the gas-phase ligand exchange CoCl2 + Si2H6 → CoHCl + SiH3SiH2Cl by r²SCAN-D4//ωB97X-D3(BJ) (remark: not checked against measurements) => ΔH_rxn at 298 K 81.8 kJ mol⁻¹